scission of surface-bound CH2CC into surface-bound CH2 and C2 on Mo(111) was studied in RPBE//rev-vdW-DF2 (remark: not checked against measurements), where its ΔE_rxn (species adsorbed separately) equals -0.02 eV.
Within ωB97M-V//ωB97X-D3(BJ), the gas-phase dissociation Co(tBu-dad) → Co + tBu-dad (tBu-dad: 1,4-di-tert-butyl-1,4-diazabutadiene) (remark: not checked against measurements; a ground state's spin is unsure) is found to have a ΔE_diss(0 K) of 2.10 eV.
Within ωB97M-V/C-PCM//B3LYP-D4, Si nitride Si-N bond cleavage by HF + H3O⁺ (Si(NH2)2(OH)-NHSiH3 cluster, water as solvent) (3 further explicit waters, etchant at 1 mol/L, its parts already together, a second alternative to the lowest path found, associative path) (remark: this method missed its lab check; ωB97M-V's Si-N barriers are far below those from measured etch rates) is found to have a ΔG‡(25 °C, largest rise from reactants or any earlier minimum) of 40.5 kJ mol⁻¹.
An antimony atom occupying a nitrogen lattice site (Sb_N) in beta-silicon nitride (N site, CN = 3 (Si), d_avg = 1.74 Å, M = 1 μB (q = +1), 0 μB (q = 0)) was studied in r2SCAN (remark: it has rearranged away from the named sites; one charge is never the lowest (negative U)), where its ΔQ (+1/0) equals 2.45 amu^½ Å and its ΔR_max between charge states +1 and 0 equals 0.35 angstrom.
Within PBE0-D3(BJ)//ωB97X-D3(BJ), the gas-phase abstraction Ni(acac)2 + OH → Ni(CH3C(O)CHC(CH2)O)(acac) + H2O (acac: acetylacetonate) (remark: the same calculation in ωB97M-V missed its lab check on activation energies; a ground state's spin is unsure) is found to have a H(TS) − H(separated reactants) at 298 K on the quartet path of -7.0 kJ mol⁻¹.
Within harmonic transition-state theory on rev-vdW-DF2, the reaction HfCl4* + Si* → HfCl3* + SiCl* on Si-terminated HfSi(210) (axes b < c < a) (remark: this method missed its lab check on barriers; the barrier may be too low, as DFT didn't follow the whole path) is found to have a log10(kf/s⁻¹) at 200 °C, per site at unit coverages of -3.3, a log10(kf/s⁻¹) at 300 °C, per site at unit coverages of -0.5, a log10(kf/s⁻¹) at 400 °C, per site at unit coverages of 1.4 and a 300 °C reverse rate constant per site at unit coverages, log10(k/s⁻¹) of 3.7.
B on Ge's site in alpha-quartz GeO2 (P3121) was studied in HSE06 (remark: not checked against measurements), where its free-to-bound emission linewidth at 300 K (electron capture in charge state 0) equals 0.91 eV.
Within LAK, N at O's lattice site in an m-HfO2(001) stack between TaN(001) electrodes (d = 2.1 Å from the electrode's outermost plane, interface 1, 2 Hf + 1 Ta coordination, 7.5×10¹³ cm^-2) (remark: one site in one model) is found to have a Bader electrons gained by the electrode from the defect of 0.39 and a Q_Bader(N) of -1.80 e.
gaseous RhFCl2⁺ (quartet, cation of: dichlorofluororhodium) was studied in ωB97X-D3(BJ) (remark: a ground state's spin is unsure), where its distance between Rh and F equals 1.801 angstrom, its length of the shortest bond between central Rh and ligand Cl equals 2.097 angstrom, its longest center-to-ligand Rh–Cl distance equals 2.112 angstrom, its angle subtended at Rh by two Cl atoms equals 101 °, its minimum Cl-Rh-F angle equals 104 ° and its θ_max(Cl–Rh–F) equals 155 °.
A Zn atom (bonded to 4 O at 1.94 to 2.01 Å) in amorphous InGaZnO4 (cooled at 3 K/ps) (defect-free, quenched sample 4) was studied in r2SCAN with semicore states (remark: such values missed their lab check; a learned potential made the glass), where its C_Q (e²qQ/h) of ⁶⁷Zn equals 18.0 MHz.
Ge-doped polar orthorhombic ZrO2 (Pca2₁) with Ge on 6.25% of cation sites ((001)-oriented film at +2% biaxial strain, single Zr30Ge2O64 special quasirandom structure) was studied in r2SCAN+rVV10, where its V per cation equals 34.81 Å^3, its avg. polar displacement of anions vs. ideal fluorite lattice sites equals 0.202 angstrom and its average in-plane stress (positive = tensile, negative = compressive) equals 6.9 GPa.
Within PBEsol (partly with r2SCAN force constants) + T-matrix and Boltzmann transport, a boron atom occupying a beryllium lattice site (B_Be) in α-beryllia (orientationally averaged, 1×10²⁰ cm⁻³ defects in the -1 charge state, B displaced from the lattice site on relaxation, without phonon–carrier scattering) (remark: the same calculation in r2SCAN missed its lab check on dopants that give free carriers) is found to have a κL (300 K, defect mass perturbation only) of 368 W/(m·K).
The etch reaction MgO(s) + 2 HCl(g) + 2 PMe3(g) → MgCl2(PMe3)2(g) + H2O(g) of periodic bulk crystal of MgO (Fm-3m) was studied in r2SCAN+rVV10, where its energy of the overall reaction per atom removed equals -0.66 eV.
A Hf atom (bonded to 6 O at 2.06 to 2.29 Å; 0.0 Å from the defect's centre; 2.0 Å into the amorphous HfO2 from the interface) at a regular Hf atom (as a self-trapping site) (charge -1; spin moment 1 μB; 2.0 Å into the amorphous HfO2 from the interface) in a stack of amorphous HfO2/amorphous SiO2 heterostructure was studied in PBEsol ΔSCF on HSE06 geometries (remark: atoms' shifts narrowly missed their lab check; one small model of the interface; includes a wider rearrangement of the stack; the frozen core made Hf's shifts 21% too large in test molecules), where its initial-state Hf 4f binding energy shift relative to the same atom in the defect-free structure equals -0.39 eV and its Hf 4f ΔBE, final-state part (with defect minus without, same atom) equals -0.51 eV.
Within r2SCAN, an O atom (neighbours Ga at 1.85 Å (which has 4 O), In at 2.15 Å (6 O), In at 2.18 Å (6 O); 3.21 Å from the defect) at an O vacancy (charge 0; the missing O was bonded to 2 In and 1 Ga; nearest metals Ga at 1.6 Å, In at 1.9 Å, In at 2.6 Å, In at 3.5 Å and In at 3.7 Å) in amorphous In-Ga-Zn oxide (In:Ga:Zn = 3:1:1) (remark: such values missed their lab check; a learned potential made the glass; it may ionize in a larger cell) is found to have a ¹⁷O quadrupole coupling constant (C_Q) of 3.11 MHz and an electric field gradient asymmetry parameter of 0.84.
gaseous AsH(CF3) (name: hydrido(trifluoromethyl)arsenic) was studied in ωB97M-V//ωB97X-D3(BJ), where its E(cation, rearranged minimum) − E(cation, neutral geometry) equals -1.03 eV and its anion relaxation energy (E_relaxed − E_neutral geometry) equals -0.12 eV.
tetragonal (P42/nmc) HfO2 with La on 12.5% of the cation sites and compensating vacancies on 3.12% of the O sites, with the dopants clustered on neighbouring sites (unstrained Hf28La4O62 supercell) was studied in HSE06 (remark: not checked against measurements; the tetragonal cell is distorted, and is tetragonal only on average), where its shortest lattice parameter of the pseudocubic cell equals 5.144 angstrom, its intermediate pseudocubic lattice parameter equals 5.166 angstrom and its longest pseudocubic lattice constant equals 5.227 angstrom.
Within r2SCAN+rVV10 with HSE06 band edges, an indium atom occupying a molybdenum lattice site (In_Mo) in 2H-molybdenum ditelluride (remark: a charge may not be stable; this method missed its lab check on levels) is found to have a no-phonon line energy for electron trapping by the defect in charge state 0 of 0.62 eV, a relaxation energy for electron capture in charge state 0 of 0.08 eV and a free-to-bound emission linewidth at 300 K (electron capture in charge state 0) of 0.15 eV.
Within LDA, polar orthorhombic (Pca21) Hf0.5Zr0.5O2 with Ba on 3.12% of the cation sites and compensating vacancies on 1.56% of the O sites ((001) film at -3% biaxial strain, one quasi-random Zr16Hf15BaO63 cell, single domain, axis 1 the long one and 3 along the polarization as counted from fluorite) (remark: not checked against measurements; functionals disagree widely) is found to have an e33 of -0.97 C/m².
Within RPBE on r2SCAN geometries, Al solute in dititanium nitride (P42/mnm) (chemical potentials bounded by the elemental phases or spontaneous vacancy formation, competing compounds not considered) (remark: not checked against measurements) is found to have a Q_int (equilibrium, Ti-rich, from the most stable site) of 2.75 eV and a Q_int (equilibrium, N-rich, from the most stable site) of 4.53 eV.
gaseous Ru(EtCp)Et(CO) (name: carbonyl(ethyl)(ethylcyclopentadienyl)ruthenium) was studied in binary-encounter-Bethe (BEB) theory on Hartree-Fock orbitals with an ωB97M-V threshold (remark: not checked against measurements; Hartree-Fock's electronic state may differ from DFT's), where its total electron-impact ionization cross section at the peak equals 29.1 Å² and its position of the maximum in the electron ionisation cross-section equals 78 eV.
Within DD-PBE0 on HSE06 geometries, a cobalt atom occupying a gallium lattice site (Co_Ga) in β-gallium(III) oxide (C2/m) (charge -1, spin 3/2, on the Ga site with 6 O at a mean 2.00 Å, about Cs symmetry, nucleus: Ga with 4 O at 1.81 to 1.87 Å, 3.34 Å from the atom with the most spin, mean of 2 alike) is found to have a nuclear quadrupole coupling constant (NQCC) of gallium-69 of 19.5 MHz and an atomic spin population (Voronoi partitioning) of 0.003 electrons.
Within harmonic transition-state theory on RPBE//rev-vdW-DF2, the reaction (Cp)* → cyclo[CCHCHCHCH]* + H* on Ru/Si-terminated CsCl-type RuSi(110) (remark: the barrier may be too low, as DFT didn't follow the whole path) is found to have a base-10 logarithm of the forward reaction rate constant in s⁻¹ at 200 °C of 4.4, a base-10 logarithm of the forward reaction rate constant in s⁻¹ at 300 °C of 6.1, a base-10 logarithm of the forward reaction rate constant in s⁻¹ at 400 °C of 7.3 and a 300 °C reverse rate constant per site at unit coverages, log10(k/s⁻¹) of 7.3.
Within HSE06, tetragonal (P42/nmc) ZrO2 co-doped with La on 12.5% and Si on 6.25% of the cation sites, with compensating vacancies on 3.12% of the O sites (zero pressure, one Zr26La4Si2O62 SQS) (remark: not checked against measurements; the tetragonal cell is distorted, and is tetragonal only on average) is found to have a computed electronic band gap (counting any defect levels) of 5.38 eV.
Within r2SCAN on HSE06 geometries, a nitrogen atom occupying an oxygen lattice site (N_O) in zirconium orthosilicate (I41/amd) (charge 0, spin 1/2, about Cs symmetry, nucleus: O with 1 Si at 1.63 Å and 2 Zr at 2.13 to 2.29 Å, 2.83 Å from the atom with the most spin, mean of 2 alike) is found to have an atomic spin population (Voronoi partitioning) of 0.024 electrons.
Within PBE0-D3(BJ)/SMD//B3LYP-D4, the reaction in water in which HF, acting with acetic acid, cleaves the Si–O bond of a Si(OSiH3)2F-OSiH3 cluster used to model SiO2 (3 extra explicit H2O, [preassociated etchant] = 1 M, associative mechanism) (remark: this method missed its lab check; the change with temperature is unreliable) is found to have a log10 of the per-bond transition state theory rate in s⁻¹ at 80 °C with 1 M preformed etchant complex of 3.3.
Within r2SCAN+rVV10 on rev-vdW-DF2 geometries, an ordered monolayer of the thiol C8H18S (R-SH → RS* + H*, R = octyl, H* on a surface anion) on bare α-Al2O3(0001) slab (molecular coverage 2.56 nm⁻², 1 per periodic cell) (remark: not checked against measurements) is found to have an average reaction energy per adsorbate (uncoated surface and gas as reference, negative = favourable) of -2.19 eV.
V_O near the Al2O3/Si(001) interface (in amorphous Al2O3, 4.3 Å from interface 1 (Al2O3 on the top Si(001) surface), site bonded to 3 Al) was studied in HSE06 (remark: one site in one model; one charge is only metastable; includes a wider rearrangement of the stack; not converged with the cell's size; an unsure charge correction; a lower structure may be missing; this method missed its lab check; includes rebonding), where its E − Ev of Si for the vertical +1 → +2 transition equals 0.00 eV, its lattice relaxation energy following the vertical +1 → +2 transition equals 2.05 eV and its ΔQ (+2/+1) equals 17.6 amu^½ Å.
gaseous BiI2 (name: bismuth diiodide) was studied in binary-encounter-Bethe (BEB) theory on Hartree-Fock orbitals with an ωB97M-V threshold (remark: not checked against measurements), where its total electron-impact ionization cross section at 8 eV equals 0.0360 Å², its total electron-impact ionization cross section at 10 eV equals 0.484 Å², its total electron-impact ionization cross section at 12 eV equals 2.29 Å², its total electron-impact ionization cross section at 15 eV equals 5.67 Å², its total electron-impact ionization cross section at 20 eV equals 9.62 Å² and its total electron-impact ionization cross section at 30 eV equals 13.7 Å².
A surface W atom (bonded to 10 W, and to N of the adsorbate; 0.1 Å above the adsorbate-free surface's top heavy atom; one of 2 alike) beside intact adsorbed N2H4 on bare W(110) surface (coverage 0.88 × 10¹⁴ cm⁻²) was studied in RPBE ΔSCF on r2SCAN+rVV10 geometries (remark: its lab check passed, but had no case like this), where its Fermi-referenced W 4f7/2 XPS binding energy calibrated to a single measured peak equals 31.26 eV and its W 4f7/2 BE shift from the substrate signal equals -0.13 eV.
a free-standing (001) film of 10 cation layers cut from rutile (P42/mnm) TiO2 (in-plane lattice relaxed, with areas as cut, bare) was studied in r2SCAN+rVV10 (remark: not checked against measurements), where its surface energy (mean of both faces) equals 1.67 J m-2 and its absolute value of the vacuum-level discontinuity across the film equals 0.00 eV.
the splitting of the Si–O linkage of Si(NHSiH3)2(OH)-OSiH3 (a molecular model of silicon oxynitride) by a molecule of HF in aqueous media (3 extra explicit H2O, [etchant] = 1 M, associative pathway) was studied in ωB97M-V/SMD//B3LYP-D4 (remark: this method missed its lab check; in ωB97M-V/SMD it lies below a neighboring minimum, so is no barrier from that side), where its Gibbs free energy of the second transition state (H transfer) relative to the separated reactants at 25 °C equals 40.0 kJ mol⁻¹.